Computed values

At the HSE06-D3(BJ)//r²SCAN+rVV10 level, the reaction Mg-O-H* + SiMe3(NMe2) → Mg-O-SiMe3* + HNMe2 (next cycle's ligand exchange; following O-H* + MgCp2 → O-Mg(C5H5)* + CpH and then O-Mg(C5H5)* + H2O → O-Mg(OH)* + CpH; the grafted Mg is bonded to two O and one OH of the surface) on α-cristobalite SiO2(101) surface with 4.9 single silanol groups/nm² (A_cell = 1.63 nm²) (remark: r2SCAN+rVV10 missed its lab check on barriers; a higher saddle may lie on the way; other bonds change too; the reference surface relaxed to a lower form; the saddle covers only part of the step; the starting fragment isn't quite the equation's) shows a reverse energy barrier from the product state before desorption of 1.25 eV and an effective barrier with desorption included (largest climb from any state to a later one along the reaction path) of 0.95 eV. According to r2SCAN, an O vacancy near the interface of SiO2 on Si0.75Ge0.25(001) strained to Si (2.0 Å into the amorphous SiO2 from interface 1, total charge 0, reaction: Si-Si + NH3 → Si-NH2 + H-Si) (remark: one path at one site in one model; an end point may not be fully relaxed; may include a change elsewhere in the stack; more than one step, with one saddle converged; the path dips below its end; not checked against measurements) has a barrier height for the reverse reaction of 1.05 eV.